HSE run on hexagonal V₂Zr in P6₃/mmc (remark: doubtful: it relaxed to a cell whose proportions differ from the given one's by over 8%) finished: electronic density of states near the Fermi level (within about 0.4 eV) = 0.914 states/eV per atom
r²SCAN run on tetragonal AgTi₂ZrN in P4/mmm, neutral Ti-on-Ag antisite defect, 30-atom cell finished: electronic density of states near the Fermi level (within about 0.4 eV) = 0.765 states/eV per atom
GGA-PBEsol run on tetragonal PtNb₂Si₂ in P4/mbm, neutral Nb vacancy defect, 30-atom cell finished: electronic density of states near the Fermi level (within about 0.4 eV) = 0.497 states/eV per atom
HSE run on orthorhombic Ni₂Co₂Hf₃Si₅ in Pmm2, neutral Hf vacancy defect (site 2 of 2), 24-atom cell finished: electronic density of states near the Fermi level (within about 0.4 eV) = 0.319 states/eV per atom, DOS spin polarization near EF = 1.96 %, M_tot per cell = 2.93 μB, maximum site-projected spin moment = 1.856 μB
EV93 run on rhombohedral Ti₃HfC₂N₂ in R-3m, S on the N site, 1 in 8 finished: electronic density of states near the Fermi level (within about 0.4 eV) = 0.326 states/eV per atom
LDA (VWN) run on tetragonal Al₄CoFe₂ in I4/mmm (remark: doubtful: the average over energy may be far from the value at the Fermi level itself, and can even change the other way) finished: electronic density of states near the Fermi level (within about 0.4 eV) = 0.755 states/eV per atom
GGA-PBEsol run on monoclinic Sn₅Te₆ in C2/m finished: electronic density of states near the Fermi level (within about 0.4 eV) = 0.488 states/eV per atom
GGA-PBEsol run on tetragonal Cu₂Pt₉Ta in P4/mmm, Nb on the Ta site, 1 in 4 finished: electronic density of states near the Fermi level (within about 0.4 eV) = 0.869 states/eV per atom
HSE run on tetragonal Zn₂Pt₂La in P4/mmm finished: electronic density of states near the Fermi level (within about 0.4 eV) = 0.383 states/eV per atom
r²SCAN run on orthorhombic dicalcium cuprate in Immm, H on the O site (next to 1 Cu), 3.7% H finished: electronic density of states near the Fermi level (within about 0.4 eV) = 0.144 states/eV per atom
HSEsol run on triclinic Pd₂LaMg₁₀ in P-1, neutral H in an interstitial position, 26-atom cell finished: electronic density of states near the Fermi level (within about 0.4 eV) = 0.404 states/eV per atom
GGA-PBEsol run on monoclinic pentatungsten trisilicide in C2/c, Ag on the W site (15-fold site), 1 in 20 finished: electronic density of states near the Fermi level (within about 0.4 eV) = 0.554 states/eV per atom